First-principles data

V8Mo3WNi4 intermetallic (I4/mmm)
functional: HSE06
E_f: 0.0 eV atom⁻¹

Ba2CuO4 (I4/mmm)
functional: SevenNet-l3i5 (machine-learned potential)
E_f: -1.7 eV atom⁻¹

NaAg3Al2B2S8 (C2)
functional: r2SCAN
E_f: -0.7 eV atom⁻¹

NbCrB8 (C2/m)
functional: SOGGA11
E_f: -0.2 eV atom⁻¹

In6Al2As7Sb (P3m1)
functional: OFR2
E_f: -0.3 eV atom⁻¹

MgLaZn intermetallic (P-62m)
functional: HSE06
remark: doubtful: it includes the strain energy of another functional's geometry
E_f: -0.3 eV atom⁻¹

orthorhombic bismuth vanadium tetraoxide
functional: r²SCAN+rVV10
E_f: -2.2 eV atom⁻¹

MoPt4 intermetallic (I4/m)
functional: PET-OMat-S (machine-learned potential)
E_f: -0.3 eV atom⁻¹